r2SCANh run on KAuCdS2 [P2/c], +0.5% uniaxial strain along [100] finished: calculated smallest direct gap = 3.380 eV
HSEsol run on SiH3Br [Cmc2_1] finished: mean electron mass = 0.64 m_e